First-principles data

When the (1 0 3) tetragonal MgZnSe2 surface [I-42d] is calculated with r²SCAN, the surface energy γ is 0.6 J/m^2.
We ran r²SCAN on the (100) surface of Mn5Co6Ga [Cmmm] and found that its surface energy γ is 2.3 J/m^2.
We ran r²SCAN on the (100) surface of YCoSi2 [Cmcm] (no spin) and found that its surface energy γ is 1.8 J/m^2.
We ran r²SCAN on the (01-12) rhombohedral MgZrO3 surface [R3c] (remark: may be polar) and found that its surface energy γ is 1.9 J/m^2.
We ran r²SCAN on the (10-12) hexagonal La5Si3 surface [P63/mcm] and found that its surface energy γ is 0.8 J/m^2.
When the (0 0 1) tetragonal Ba2Nb5O9 surface [P4/mmm] is calculated with r²SCAN, the surface energy γ is 1.1 J/m^2.
We ran PBEsol on the (1 0 5) orthorhombic Sc3Ga4 surface [Immm] and found that its surface energy γ is 1.3 J/m^2.
When the (1 0 0) monoclinic Pb2O3 surface [P21/c] is calculated with r²SCAN, the surface energy γ is 0.4 J/m^2.
We ran r²SCAN on the (010) surface of LaMnSi2 [Cmcm] and found that its surface energy γ is 1.5 J/m^2.
When the (111) surface of ZrCuGeSi [P4/nmm] is calculated with r²SCAN, the surface energy γ is 1.6 J/m^2.
We ran r2SCAN+rVV10 on the (1 0 1) chalcopyrite BeSnAs2 surface and found that its surface energy γ is 1.0 J/m^2.
We ran r2SCAN+rVV10 on the (0 1 0) monoclinic In5P3S3 surface [Cm] and found that its surface energy γ is 0.7 J/m^2.
We ran r²SCAN on the (211) surface of Zn8TeSe7 [F-43m] (remark: may be polar) and found that its surface energy γ is 0.7 J/m^2.
When the (01-12) trigonal Ti6Ge2C surface [P-3m1] is calculated with r²SCAN, the surface energy γ is 1.8 J/m^2.
We ran r²SCAN on the (101) surface of NaNi4Cd8 [I4/mmm] (no spin) and found that its surface energy γ is 0.9 J/m^2.
We ran r²SCAN on the (1 0 0) orthorhombic Mg2ZnSe2S surface [Cmc21] and found that its surface energy γ is 0.5 J/m^2.
We ran r²SCAN on the (12-32) rhombohedral Y2MgNi16 surface [R3m] and found that its surface energy γ is 2.0 J/m^2.
We ran r2SCAN+rVV10 on the (1 0 0) CuAu-I ordered InGaAs2 surface and found that its surface energy γ is 0.8 J/m^2.
When the (1 0 0) tetragonal Cd2GeSiAs4 surface [I-4] is calculated with r2SCAN+rVV10, the surface energy γ is 0.9 J/m^2.
When the (1 0 0) orthorhombic Zn2GaO2N surface [Cmc21] is calculated with r2SCAN+rVV10, the surface energy γ is 1.1 J/m^2.
When the (1 0 -1) monoclinic Ti6N5 surface [C2/m] is calculated with r²SCAN, the surface energy γ is 1.7 J/m^2.
When the (1 1 4) orthorhombic Mn4FeCo3 surface [Immm] is calculated with r²SCAN, the surface energy γ is 2.3 J/m^2.
When the (01-12) rhombohedral Ba3La4O9 surface [R3] is calculated with r²SCAN (remark: perhaps lowered by a distortion), the surface energy γ is 0.7 J/m^2.
When the (0 0 1) calcium-ferrite-type CaGa2O4 surface is calculated with r²SCAN, the surface energy γ is 1.3 J/m^2.
When the (1 0 1) tetragonal CaPbF4 surface [P4/mmm] is calculated with r²SCAN, the surface energy γ is 0.3 J/m^2.
When the (1 0 -3) monoclinic YSc3O6 surface [P21/m] is calculated with r²SCAN, the surface energy γ is 1.4 J/m^2.
When the (10-11) hexagonal Ti3V2Ge3 surface [P63/mcm] is calculated with PBEsol, the surface energy γ is 2.4 J/m^2.
When the (103) surface of RaCu2O2 [I41/amd] is calculated with r²SCAN, the surface energy γ is 0.7 J/m^2.
We ran r²SCAN on the (100) surface of La3Ga2Al9 [Immm] and found that its surface energy γ is 1.0 J/m^2.
When the (1 1 1) double perovskite Ba2NiMoO6 surface is calculated with r2SCAN+U (remark: may be polar), the surface energy γ is 1.6 J/m^2.
We ran r²SCAN on the (10-13) hexagonal Sc2Fe3Si surface [P63/mmc] and found that its surface energy γ is 2.1 J/m^2.
We ran r²SCAN on the (0 0 1) tetragonal HfCuSiAs surface [P4/nmm] and found that its surface energy γ is 1.4 J/m^2.